First-principles data

T-phase (P42/nmc) Hf0.5Zr0.5O2 (101) film with 6 layers of metal ions and vacuum on both sides, Miller indices for a 3.6 × 3.6 × 5.2 Å cell, alternate Hf and Zr planes, bare, 1 Zn_Hf and 1 V_O per 45 Å² of cell area, dopants placed mid-slab / r²SCAN+rVV10 (remark: not checked against measurements; the doped film is only metastable) / average ECN of Zn 5.3 / average bond length around zinc 2.149 angstrom / average Bader charge of Zn 1.39 e / closest Zn-to-O-vacancy distance 4.21 angstrom / avg. bond-vector change (far from dopants) 0.11 angstrom